Calculated properties

Si(OH)₃-NH₂ + HF reaction in water (Si–N bond breaking, silicon nitride cluster model), 6 additional explicit H₂O, etchant at 1 mol L⁻¹, associative reaction path / ωB97M-V/C-PCM//B3LYP-D4 (remark: this method missed its lab check; the change with temperature is unreliable; ωB97M-V's Si-N barriers are far below those from measured etch rates) / log10 of the reaction rate per bond in 1/s from the Eyring equation at 80 °C with 1 M etchant 7.8
Ga–N bond cleavage in Ga(OH)F(H₂O)-NHGa(OH)₂(H₂O) (a cluster model of GaN) by HF₂⁻ in aqueous solution, 1 M etchant, 3 more waters treated explicitly, bond from the metal to the incoming group forms first / LC-ωPBE-D3(BJ)/SMD//B3LYP-D4 (remark: this method missed its lab check; the change with temperature is unreliable; the metal has fewer neighbors than in many solids, so may react far more easily than its film; the metal may hold too few waters; ωB97M-V's barriers on metals are below measured ones; forms with a further bridge, which can be much lower, were left out) / log10 of the reaction rate per bond in 1/s from the Eyring equation at 80 °C with 1 M etchant 3.0
aqueous oxidation of the Si-H bond of SiH3-H by peracetic acid with HF, 1 mol dm⁻³ preassociated etchant, 3 further water molecules treated explicitly, oxidation in one elementary step / DLPNO-CCSD(T)/CBS//B3LYP-D4 plus ωB97M-V/SMD solvation (remark: this method missed its lab check; the change with temperature is unreliable) / log10 of the per-bond transition state theory rate in s⁻¹ at 80 °C with 1 M preformed etchant complex -8.5
the aqueous cleavage of the Ge-Si bond of GeH2(SiH3)-SiH3 (a cluster model of SiGe) by HF2⁻, 2 further explicit waters, etchant at 1 mol/L, direct path with no adduct / ωB97M-V/C-PCM//B3LYP-D4 (remark: this method missed its lab check; the change with temperature is unreliable; ωB97M-V's barriers for Ge and SiGe are far above those from measured etch rates) / log10 of the reaction rate per bond in 1/s from the Eyring equation at 80 °C with 1 M etchant -12.2
GeH(SiH₃)₂-H + H₂O₂ + NH₃ in water, oxidation at the Ge-H bond (cluster model of SiGe), 1 mol dm⁻³ preassociated etchant, 3 further water molecules treated explicitly, oxidation in one elementary step / ωB97M-V/C-PCM//B3LYP-D4 (remark: this method missed its lab check; the change with temperature is unreliable; B3LYP-D4 and ωB97M-V disagree, so the saddle may be misplaced; probably too high, as this functional overestimates saddles with a long O-O bond; ωB97M-V's barriers for Ge and SiGe are far above those from measured etch rates) / log10 of the per-bond transition state theory rate in s⁻¹ at 80 °C with 1 M preformed etchant complex -13.1
Si-H bond cleavage in SiH(SiH₃)F-H (Si cluster model) by aqueous F⁻, 3 additional explicit H₂O, etchant at 1 mol L⁻¹, associative reaction path / PBE0-D3(BJ)/SMD//B3LYP-D4 (remark: this method missed its lab check; the change with temperature is unreliable) / log10 of the reaction rate per bond in 1/s from the Eyring equation at 80 °C with 1 M etchant -1.0
Ge(OH)₃–SiH₃ + H2O (aqueous Ge–Si cleavage assisted by H₃PO₄, SiGe cluster model), reactants plus 3 explicit H2O, etchant conc. 1 M, direct non-adduct route / ωB97M-V/C-PCM//B3LYP-D4 (remark: this method missed its lab check; the change with temperature is unreliable; ωB97M-V's barriers for Ge and SiGe are far above those from measured etch rates) / log10 of the reaction rate per bond in 1/s from the Eyring equation at 80 °C with 1 M etchant -17.1 / log10 of the reaction rate per bond in 1/s from the Eyring equation at 160 °C with 1 M etchant -13.4
Ge(OH)₃-OSiH₃ + F⁻(aq) (Ge–O cleavage, SiGe oxide cluster model), 2 additional explicit H₂O, etchant at 1 mol L⁻¹, associative reaction path / LC-ωPBE-D3(BJ)/SMD//B3LYP-D4 (remark: this method missed its lab check; the change with temperature is unreliable) / log10 of the reaction rate per bond in 1/s from the Eyring equation at 80 °C with 1 M etchant 3.2
aqueous cleavage of the Si-O bond of Si-OH at a corner of the cube Si8O12, whose other corners bear H (a cluster model of SiO2) by water (helped by H3PO4), 3 additional explicit H₂O, etchant at 1 mol L⁻¹, associative reaction path / LC-ωPBE-D3(BJ)/SMD//B3LYP-D4 (remark: this method missed its lab check; the change with temperature is unreliable) / log10 of the reaction rate per bond in 1/s from the Eyring equation at 80 °C with 1 M etchant -0.7 / log10 of the reaction rate per bond in 1/s from the Eyring equation at 160 °C with 1 M etchant -0.3
the aqueous cleavage of the Si-H bond of SiH3-H by HF with H3O⁺, 3 further explicit waters, etchant at 1 mol/L, its parts already together, direct path with no adduct / PBE0-D3(BJ)/SMD//B3LYP-D4 (remark: this method missed its lab check; the change with temperature is unreliable) / log10 of the per-bond transition state theory rate in s⁻¹ at 80 °C with 1 M preformed etchant complex -1.9
aqueous reaction of HF₂⁻ and NH₄⁺ with Si(NH₂)₂(OH)-N(SiH₃)₂ (a model cluster for Si3N4) that breaks the Si–N bond, with 3 extra water molecules treated explicitly, 1 mol L⁻¹ preassembled etchant, via an associative pathway / ωB97M-V/C-PCM//B3LYP-D4 (remark: this method missed its lab check; the change with temperature is unreliable; probably overstates the barrier, as another protonated group would leave first; another path, with a much lower barrier, may be taken instead; ωB97M-V's Si-N barriers are far below those from measured etch rates) / log10 of the per-bond transition state theory rate in s⁻¹ at 80 °C with 1 M preformed etchant complex 0.3
H₂SO₅-mediated Si–Si oxidation in water at the Si(OH)₂-Si edge unit of a Si(100) cluster model (ten-atom Si cage, dangling bonds saturated with hydrogen), 3 more explicit waters, c(etchant) = 1 mol/L, etchant preassembled, oxidation in multiple steps / r2SCAN-D4/SMD//B3LYP-D4 (remark: this method missed its lab check; the change with temperature is unreliable) / log10 of the per-bond transition state theory rate in s⁻¹ at 80 °C with 1 M preformed etchant complex 1.9 / log10 of the per-bond transition state theory rate in s⁻¹ at 130 °C with 1 M preformed etchant complex 2.0
OH⁻ attack in aqueous solution that breaks the Si–Si bond of SiH-Si at a (111)-type corner of a ten-atom silicon cage passivated with hydrogen, 3 additional explicit H₂O, etchant at 1 mol L⁻¹, associative reaction path / PBE0-D3(BJ)/SMD//B3LYP-D4 (remark: this method missed its lab check; the change with temperature is unreliable) / log10 of the reaction rate per bond in 1/s from the Eyring equation at 80 °C with 1 M etchant 2.4
the aqueous oxidation of the Si-Ge bond of SiH2(OH)-GeH3 (a cluster model of SiGe) by H2O2 with HCl, 3 further explicit waters, etchant at 1 mol/L, its parts already together, multistep oxidation / ωB97M-V/C-PCM//B3LYP-D4 (remark: this method missed its lab check; the change with temperature is unreliable; ωB97M-V's barriers for Ge and SiGe are far above those from measured etch rates) / log10 of the per-bond transition state theory rate in s⁻¹ at 80 °C with 1 M preformed etchant complex -1.2
silicon nitride wet-etch step in which water, aided by H₃PO₄, cleaves the Si-N bond of the model cluster Si(NH₂)₂F-NHSiH₃ in aqueous solution, 3 additional explicit H₂O, etchant at 1 mol L⁻¹, associative reaction path / ωB97M-V/C-PCM//B3LYP-D4 (remark: this method missed its lab check; the change with temperature is unreliable; probably overstates the barrier, as another protonated group would leave first; another of the molecules may react from a side branch more easily; ωB97M-V's Si-N barriers are far below those from measured etch rates) / log10 of the reaction rate per bond in 1/s from the Eyring equation at 80 °C with 1 M etchant 3.2 / log10 of the reaction rate per bond in 1/s from the Eyring equation at 160 °C with 1 M etchant 5.1
the aqueous oxidation of the Ge-Si bond of Ge(OSiH3)(SiH3)2-SiH3 (a cluster model of SiGe under its native oxide) by H2O2, 3 further explicit waters, etchant at 1 mol/L, multistep oxidation / PBE0-D3(BJ)/SMD//B3LYP-D4 (remark: this method missed its lab check; the change with temperature is unreliable; ωB97M-V's barriers for Ge and SiGe are far above those from measured etch rates) / log10 of the reaction rate per bond in 1/s from the Eyring equation at 80 °C with 1 M etchant -3.0
the aqueous cleavage of the Si-Ge bond of Si(GeH3)(OH)F-GeH3 (a cluster model of SiGe) by F⁻, 3 further explicit waters, etchant at 1 mol/L, associative path / PBE0-D3(BJ)/SMD//B3LYP-D4 (remark: this method missed its lab check; the change with temperature is unreliable; ωB97M-V's barriers for Ge and SiGe are far above those from measured etch rates) / log10 of the reaction rate per bond in 1/s from the Eyring equation at 80 °C with 1 M etchant 6.3
aqueous oxidation of the Si-Si bond of SiH(OH)-SiH2 in the ring SiH(OH)(SiH2)3 (a cluster model of amorphous silicon) by H2O2, 3 extra explicit H2O, [etchant] = 1 M, multistep oxidation pathway / ωB97M-V/C-PCM//B3LYP-D4 (remark: this method missed its lab check; the change with temperature is unreliable) / log10 of the reaction rate per bond in 1/s from the Eyring equation at 80 °C with 1 M etchant -1.5
oxidation of the Si–H bond in the silicon cluster model SiH(SiH₃)₂–H by HO₂⁻ in aqueous solution, 4 extra explicit H2O, [etchant] = 1 M, multistep oxidation pathway / PBE0-D3(BJ)/SMD//B3LYP-D4 (remark: this method missed its lab check; the change with temperature is unreliable) / log10 of the reaction rate per bond in 1/s from the Eyring equation at 80 °C with 1 M etchant 1.2
the aqueous cleavage of the Zr-N bond of Zr(OH)3-NH2 (a cluster model of the oxidised surface of a nitride of Zr) by HCl, 3 further explicit waters, etchant at 1 mol/L, its parts already together, a path on which the metal first binds the new group / PBE0-D3(BJ)/SMD//B3LYP-D4 (remark: this method missed its lab check; the metal has fewer neighbors than in many solids, so may react far more easily than its film; the metal may hold too few waters; ωB97M-V's barriers on metals are below measured ones) / log10 of the per-bond transition state theory rate in s⁻¹ at 25 °C with 1 M preformed etchant complex 3.0
the aqueous cleavage of the Ge-O bond of GeF3-OSi(OH)3 (a cluster model of a silicate of Ge) by H3PO4, 3 further explicit waters, etchant at 1 mol/L, associative path / r2SCAN-D4/SMD//B3LYP-D4 (remark: this method missed its lab check; the change with temperature is unreliable) / log10 of the reaction rate per bond in 1/s from the Eyring equation at 80 °C with 1 M etchant 4.7 / log10 of the reaction rate per bond in 1/s from the Eyring equation at 160 °C with 1 M etchant 6.1
hydrolysis of the Si–O bond in the SiO₂ cluster model Si(OH)₂F-OSiH₃ by H2O in aqueous solution, no added explicit waters, c(etchant) = 1 mol dm⁻³, via an associative pathway / LC-ωPBE-D3(BJ)/SMD//B3LYP-D4 (remark: this method missed its lab check; the change with temperature is unreliable) / lg(k/s⁻¹) per bond from Eyring theory in pure H2O at 80 °C -6.4 / lg(k/s⁻¹) per bond from Eyring theory in pure H2O at 160 °C -3.8
the aqueous cleavage of the Si-O bond of Si(OH)F2-OH by HO2⁻ (keeping its O-O bond), 3 further explicit waters, etchant at 1 mol/L, associative path / LC-ωPBE-D3(BJ)/SMD//B3LYP-D4 (remark: this method missed its lab check; the change with temperature is unreliable) / log10 of the reaction rate per bond in 1/s from the Eyring equation at 80 °C with 1 M etchant -1.2
Sn–O bond scission in Sn(OH)₃-OSn(OH)₃, a molecular model of SnO₂, via acidic hydrolysis with H₃O⁺ in water, hydrolysis reaction, 2 additional explicit waters, etchant concentration 1 mol/L / LC-ωPBE-D3(BJ)/SMD//B3LYP-D4 (remark: this method missed its lab check; the change with temperature is unreliable; rough, as its top isn't a saddle; the metal has fewer neighbors than in many solids, so may react far more easily than its film; the metal may hold too few waters; ωB97M-V's barriers on metals are below measured ones; forms with a further bridge, which can be much lower, were left out) / log10 of the reaction rate per bond in 1/s from the Eyring equation at 80 °C with 1 M etchant 6.0 / log10 of the reaction rate per bond in 1/s from the Eyring equation at 160 °C with 1 M etchant 7.2